DFT results

r2SCAN+rVV10 shifted to the HSE06 gap run on C7H6N2O8 in C2 finished: n∞ = 1.85, ε∞ = 3.44, index of refraction n for 589 nm light = 1.95, Δn (long-wavelength limit) = 0.353, birefringence at 589 nm = 0.425, Abbe's number = 10
r2SCAN+U shifted to the HSE06 gap run on LiMn2SbO6 in R3 finished: n∞ = 2.37, ε∞ = 5.62, index of refraction n for 589 nm light = 3.38, Δn (long-wavelength limit) = 0.060, birefringence at 589 nm = 0.340, optical absorption edge at 1 μm⁻¹ (direct transitions only) = 2.04 eV
r2SCAN shifted to the HSE06 gap run on CuTeF6 in P-1 finished: n∞ = 1.78, ε∞ = 3.18, index of refraction n for 589 nm light = 1.89, Δn (long-wavelength limit) = 0.213, birefringence at 589 nm = 0.326, Abbe's number = 7.2
r2SCAN+rVV10 shifted to the HSE06 gap run on BaCa2SbP in P4mm finished: n∞ = 2.56, ε∞ = 6.54, index of refraction n for 589 nm light = 3.04, Δn (long-wavelength limit) = 0.020, birefringence at 589 nm = 0.006, optical absorption edge at 1 μm⁻¹ (direct transitions only) = 2.31 eV
r2SCAN+U+rVV10 shifted to the HSE06 gap run on RbTl2VBr6 in R-3 finished: n∞ = 1.95, ε∞ = 3.79, index of refraction n for 589 nm light = 2.03, Δn (long-wavelength limit) = 0.012, birefringence at 589 nm = 0.031, optical absorption edge at 1 μm⁻¹ (direct transitions only) = 2.65 eV
r2SCAN+rVV10 shifted to the HSE06 gap run on C17H14ClN3O4 in C2/c finished: n∞ = 1.84, ε∞ = 3.39, index of refraction n for 589 nm light = 1.91, Δn (long-wavelength limit) = 0.492, birefringence at 589 nm = 0.585, Abbe's number = 15
r2SCAN+rVV10 shifted to the HSE06 gap run on C14H18Cl2N2O2Pd in P21/c finished: n∞ = 1.81, ε∞ = 3.28, index of refraction n for 589 nm light = 1.87, Δn (long-wavelength limit) = 0.248, birefringence at 589 nm = 0.297, Abbe's number = 18
r2SCAN+U+rVV10 shifted to the HSE06 gap run on C2H18CoN2O12S2 in P-1 finished: n∞ = 1.56, ε∞ = 2.44, index of refraction n for 589 nm light = 1.57, Δn (long-wavelength limit) = 0.022, birefringence at 589 nm = 0.022, Abbe's number = 79